DFT results

4H-silicon carbide, Mn atom occupying a Si lattice site (Mn_Si), hexagonal Si site, spin moment 4 μB in charge state -1 and 5 μB in charge state -2 by r2SCAN + one-dimensional multiphonon theory with HSE06 coupling (remark: from an extrapolated curve; other routes probably dominate; such values missed their lab check badly, and real capture can be far faster) -> direct multiphonon hole capture cross-section at 300 K, charge state -2 2.3e-23 cm²
SnCl4 adsorbed on hydroxylated α-Al2O3(0001), with 15.3 bridging OH per nm², coverage 0.73 per nm², intact by RPBE-D3//r2SCAN+rVV10 (remark: not checked against measurements; a bond of the surface opens) -> E_slab+ads − E_slab − E_ads,free -0.94 eV
Sc6Pb5 (Ibam), r2SCAN structure, axes c < a < b by r2SCAN with spin–orbit coupling + Boltzmann transport with a constant mean free path (remark: not checked against measurements) -> transverse Lorentz-force magnetoresistance Δρ/ρ (mean over three axes, B × MFP = 100 T nm) 3.2 %, transverse Lorentz-force magnetoresistance Δρ/ρ (mean over three axes, B × MFP = 1000 T nm) 100 %, longitudinal orbital MR ratio [ρ(B) − ρ(0)]/ρ(0) at Bℓ = 100 T nm, three-axis mean 1.0 %, longitudinal orbital MR ratio [ρ(B) − ρ(0)]/ρ(0) at Bℓ = 1000 T nm, three-axis mean 17 %
aqueous conversion of [Zn(CH2N5)(OH)(H2O)2] (distorted tetrahedral, singlet, ligand bound by 1 ring N) to [Zn(CH3N5)(OH)2(H2O)] (tetrahedral, singlet, ligand bound by 1 ring N, protonated at ring N), balanced by liquid water; ligand, in any protonation state: 5-aminotetrazolate by r2SCAN-D4/SMD//B3LYP-D4 with no outer waters (remark: not checked against measurements) -> standard-state Gibbs free energy change (25 °C) 7.1 kJ mol⁻¹
reaction Ru(PhEt)(chd)* → Ru(chd)* + PhEt* on Ru(10-11), PhEt: ethylbenzene, chd: 1,3-cyclohexadiene by harmonic transition-state theory on r2SCAN+rVV10//rev-vdW-DF2 (remark: the same calculation in rev-vdW-DF2 missed its lab check on barriers; the path may rise further; only an estimate, as no saddle converged) -> log10(kf/s⁻¹) at 200 °C 4.9, log10(kf/s⁻¹) at 300 °C 6.3, log10(kf/s⁻¹) at 400 °C 7.3, log10 of the reverse reaction rate per site in s⁻¹ at unit coverages and 300 °C -24.6, common logarithm of the reaction probability per molecule striking the surface from the gas at 300 °C 0.0
CuAu-I ordered InGaAs2 (P-4m2), C on As's site, In and Ga in alternate (001) planes (the real alloy is mostly random), charge -1, atom: In with 1 C at 2.26 Å and 3 As at 2.66 to 2.69 Å, 2.3 Å from the defect by r²SCAN -> ground-state Bader charge of In 0.82 e, In Bader charge variation ΔQ with respect to the perfect lattice 0.11 e
reaction TaNCl* → TaN* + Cl* on N-terminated ε-TaN(10-11) by harmonic transition-state theory on r2SCAN+rVV10//rev-vdW-DF2 (remark: the same calculation in rev-vdW-DF2 missed its lab check on barriers) -> log10(kf/s⁻¹) at 200 °C 6.5, log10(kf/s⁻¹) at 300 °C 7.5, log10(kf/s⁻¹) at 400 °C 8.2, log10 of the reverse reaction rate per site in s⁻¹ at unit coverages and 300 °C 9.4
TiN (100), bare, reaction Mo(PhEt)2 → Mo(PhEt)* + PhEt* (Mo(PhEt)2 = bis(ethylbenzene)molybdenum) at a full inhibitor layer of aniline (bound by aniline → C6H6N* + ½ H2; 4.5 per nm²), less one molecule per cell,, 1.78 nm² slab cell, gas phase at 10 Pa by transition-state theory on optB88-vdW//r2SCAN+rVV10 (remark: not checked against measurements; from a constrained structure, not a true saddle; with estimated vibrations) -> lg(k/s⁻¹) for the reaction starting from the adsorbed state, 250 °C -37.8
6-fold site of α-AlF3(01-12), ligand transfer F* + BCl3 → Cl* + BFCl2, which hands Cl to a top Al atom (originally bonded to 6 F), surface unit cell of 1.92 nm² by r2SCAN+rVV10 -> d(Cl–Al) of the new bond in the product 2.14 Å
Si32P4O74 supercell representing PSG with Si/P = 8, reaction P-O + HCl → P-Cl + H-O of one molecule with one P-O bond, local geometry of one site picked for a low-energy final state: 1.58 Å bond from the attacked P (4 O ligands) to the leaving O (bound to 1 P and 1 Si, 143° apart) by r2SCAN+rVV10 (remark: not checked against measurements; the glass is a bond-switching model) -> ΔE(free molecule + empty glass → pre-reaction complex) -0.18 eV
ZrO2 (polar orthorhombic Pca2₁) doped with Gd on 6.25% of the cation sublattice and charge-balanced by vacancies on 1.56% of O sites, Zr30Gd2O63 SQS (one configuration), (111) film strained biaxially by +1%, collective polarization reversal, anions crossing the cation planes, Pbcm-mediated by DFT-LDA (remark: the same calculation in r2SCAN+rVV10 missed its lab check; real films switch at far lower fields) -> intrinsic coercive field for forward switching, from the steepest slope of the energy path 17.2 MV/cm, intrinsic coercive field from the maximum slope of the switching path, backward 16.8 MV/cm
amorphous indium-zinc oxide (1:1 In:Zn), H atom (of a hydroxyl; nearest O at 0.972 and 2.28 Å; its O has Zn at 2.06 Å (which has 4 O), In at 2.28 Å (6 O), In at 2.29 Å (6 O)) at interstitial H (charge +1; as a hydroxyl; nearest metals Zn at 2.5 Å, In at 2.6 Å, In at 2.6 Å, Zn at 2.6 Å and Zn at 2.9 Å) by r²SCAN (remark: such values missed their lab check, which had only other elements; a learned potential made the glass; includes a lasting rearrangement of the glass) -> C_Q (e²qQ/h) of ²H 0.278 MHz, asymmetry parameter of the nuclear quadrupole interaction 0.03
tantalum disilicide (TaSi2) (P6222), tantalum-on-silicon-site plus silicon monovacancy pair by RPBE + transition-state theory with r2SCAN vibrations (remark: the same calculation in r2SCAN missed its lab check on diffusion in compounds) -> log10 of the defect diffusivity in the basal plane in cm²/s at 300 °C -21.5
activated complex in the gas-phase conversion of MoCl5 and SiF(OH)(OSiH3)2 into Mo(OSiF(OSiH3)2)Cl4 and HCl, doublet path; second reactant: a molecular model of a silanol beside a fluoride; surface modeled: silica by ωB97X-D3(BJ) -> Mo···Cl separation in the bond undergoing cleavage 2.61 Å, breaking-bond Mo-Cl MBO 0.59, H···O separation in the bond undergoing cleavage 1.29 Å, breaking-bond H-O MBO 0.30, forming Mo–O bond length 1.98 Å, Mayer bond order of the forming Mo-O bond 0.63
zinc-blende AlAs (F-43m), interstitial Ru by DD-RSH-CAM (remark: a lower state may be missing; less sure for a partly filled d or f shell; this method missed its lab check) -> transition level ε(2+/+) measured from the VBM 0.44 eV, transition level ε(2+/+) measured down from the CBM 1.80 eV, transition level ε(+/0) measured from the VBM 0.92 eV, transition level ε(+/0) measured down from the CBM 1.31 eV
Ru vacancy at the Al-terminated RuAl(100) surface (CsCl structure), bulk-terminated, minimum-surface-energy termination by r²SCAN (remark: this method missed its lab check on pure metals' adatoms; uses lower magnetic states in which it wasn't relaxed) -> saddle-point energy for migration relative to the initial site 2.56 eV, effective diffusion barrier, formation energy plus migration barrier, stoichiometric crystal at 300 °C 4.15 eV